Computed values

Crystal  Symmetry  Case  Functional  Remark  Result
Ta₂VO₆(100) surface  P4₂/mnm  terminated by 2 O, with O beneath, from the bulk band edges  r²SCAN+U  -  ionization potential (IP) 5.9 eV
Ca₂BiVO₆  Cmc2₁  Mo substituting for vanadium (Mo_V)  r²SCAN with HSE06 band edges  -  (0/-) thermodynamic transition level above the valence band edge 3.62 eV; (0/-) thermodynamic transition level below the conduction band edge 0.58 eV
CdIn₄P₄Se  R3m  In vacancy (V_In), Wyckoff position 3a (0, 0, 0.59)  hybrid DFT (HSE06)  further charges may be stable  (+/2-) thermodynamic transition level above the valence band edge 0.71 eV; (+/2-) thermodynamic transition level below the conduction band edge 0.54 eV; (2-/3-) thermodynamic transition level above the valence band edge 0.88 eV; (2-/3-) thermodynamic transition level below the conduction band edge 0.37 eV
VS₂  Fmm2  -  hybrid DFT (HSE06)  -  calculated monolayer band gap 0.91 eV
ZnV2O6  Pbcn  V vacancy  r²SCAN with HSE06 band edges  -  zero-phonon energy for hole capture at a centre of charge -1 2.05 eV; structural relaxation energy after a defect of charge -1 captures a hole 0.91 eV; average phonon energy for hole capture in charge state -1 65 meV; S (Huang–Rhys, lower bound) for h⁺ capture at q = -1 14.0; classical energy barrier for hole capture by multiphonon emission at charge -1 0.35 eV; photoluminescence peak energy for radiative recombination of a valence-band hole with the defect in charge state -1 1.14 eV
bixbyite In2O3  Ia-3  Ga on In's site next to N on O's site  hybrid DFT (HSE06)  the host may rearrange around Ga_In–N_O(+4); N_O(+5) may not be converged  binding energy of the complex (Fermi level at the host's own trapped hole's level, energy released on pairing) 0.35 eV
cassiterite (SnO₂)  -  Zn–Zn complex (Zn_Sn–Zn_Sn)  hybrid DFT (HSE06)  the host may rearrange around Zn_Sn–Zn_Sn(+2)  binding energy of the complex (Zn_Sn (q = +1) + Zn_Sn (q = +1) → (Zn_Sn-Zn_Sn) (q = +2), energy released on pairing) 1.08 eV
CuGaF₆  C2/m  -  r²SCAN+rVV10  -  first-neighbor distance r(Cu–F) 1.87 Å; first-neighbor distance r(Ga–F) 1.88 Å